First-principles data

[DFT (r2SCAN)] Ti4Au2C3 in P-3m1: total magnetic moment per atom = 0.00 Bohr magnetons per atom
[DFT (r2SCAN)] RuFeSi2 in Fm-3m: calculated density = 7.77 g/cm^3, cohesive energy of the solid = 5.47 eV/atom, DOS at the Fermi level = 0.083 per eV per atom
[DFT (r2SCAN)] Sn15CsTe15I in P1: bulk modulus B_0 = 22 GPa
[DFT (r2SCAN)] Ti2HfSbN2 in P6_3/mmc, (10-12) slab: specific surface energy = 1.19 J/m^2
[DFT (r2SCAN)] Zn4Ru3Ni9Ba7KGeAs15 in Pmm2: maximum local moment m_max = 0.33 μ_B, saturation magnetisation μ_0M_s = 0.01 T, magnitude of the spin polarisation P at the Fermi energy = 3 %, lowest energy among non-FM spin configurations, referenced to FM = 7 meV per magnetic atom
[DFT (r2SCAN)] Cs4KCuO3 in Immm: volume = 28.2 Å3/atom
[hybrid DFT (HSE06)] Be2GeTe4 in P-42c: theoretical band-gap energy = 0.00 eV
[derived from HSE06, and from the study of a defect (r2SCAN, against HSE06's band edges, with one trapped carrier's self-interaction removed)] DyCN2F in Cmcm, boron on the carbon site (B_C) (remark: 4f levels left out): energy distance of the dopant acceptor level from the valence or conduction band edge, whichever is closer = 0.87 eV
[DFT (r2SCAN)] Nb3Rh4Sb4 in P-43m: E_form = -0.52 eV/atom
[DFT (r2SCAN)] CsC7Bi3 in Pc: calculated density = 5.73 g/cm^3, decomposition energy ΔE_d (compound minus competing phases) = 35 meV/atom, cohesive energy of the solid = 5.60 eV/atom, DOS at the Fermi level = 0.20 per eV per atom
[DFT (r2SCAN)] Pt7RuNi8 in P4/mmm: calculated density = 15.38 g/cm^3, decomposition energy ΔE_d (compound minus competing phases) = 32 meV/atom, cohesive energy of the solid = 5.29 eV/atom, DOS at the Fermi level = 1.10 per eV per atom
[r2SCAN+rVV10] SnGe5As2 in R3m: E_form = 0.01 eV/atom
[DFT (PBEsol)] BeIr4B2P in I4/mcm: total magnetic moment per atom = 0.00 Bohr magnetons per atom
[r2SCAN+rVV10] GeB31P32H in R3m, spin-restricted: E_form = -0.41 eV/atom
[hybrid DFT (HSE06)] Na2SiO3 in Cmc21: theoretical band-gap energy = 5.75 eV
[DFT (r2SCAN)] InZn2AgS4 in I-4: E_form = -0.77 eV/atom
[DFT (r2SCAN)] Al5Re3Sm4 in Amm2, (001) slab: specific surface energy = 1.41 J/m^2
[r2SCAN+rVV10] BiBa3O5 in Cm: total magnetic moment per atom = 0.00 Bohr magnetons per atom
[a search for hops corrected in HSE06 (with a learned potential, which alone relaxed some or all structures)] YCa3LiO5 in C2, ion: Cu, by: interstitial, directions: 1 (remark: here with no correction for the supercell's size): lowest barrier to long-range interstitial Cu migration with the HSE06 hybrid functional = 2.74 eV
[DFT (r2SCAN)] Rb3Ta2As4O12I in P21/c: theoretical band-gap energy = 3.51 eV
[DFT (r2SCAN)] BiIn2O3F3 in P21/c: bulk modulus B_0 = 105 GPa
[DFT (r2SCAN)] AlRuFe2Sc2 in Cmcm: calculated density = 5.77 g/cm^3, decomposition energy ΔE_d (compound minus competing phases) = 59 meV/atom, cohesive energy of the solid = 4.92 eV/atom, DOS at the Fermi level = 0.60 per eV per atom
[hybrid DFT (HSE06)] BiGeSbO6 in P312: theoretical band-gap energy = 3.74 eV
[DFT (r2SCAN)] CeLaN3 in Cmcm, (201) slab: specific surface energy = 0.98 J/m^2
[r2SCAN+rVV10] Dy2NF2 in P-3m1: bulk modulus B_0 = 133 GPa
[DFT (r2SCAN)] Nb2IrLi15O15 in C2/m: E_form = -2.22 eV/atom
[hybrid DFT (HSE06)] W2Sr3O9 in C2/c: theoretical band-gap energy = 4.32 eV
[r2SCAN+rVV10] MnLiO4 in Cmcm: shear modulus of elasticity = 27 GPa, elastic modulus = 65 GPa
[r2SCAN+rVV10] Cs2Na in P-3m1: total magnetic moment per atom = 0.04 Bohr magnetons per atom
[hybrid DFT (HSE06)] Sr8Ca8Y7Ru8O48B in P1: theoretical band-gap energy = 2.31 eV
[DFT (r2SCAN)] Pt9Cr2Mg in Cmmm: theoretical band-gap energy = 0.00 eV
[DFT (r2SCAN)] wurtz-stannite CdCu2SiSe4, (010) slab: specific surface energy = 0.19 J/m^2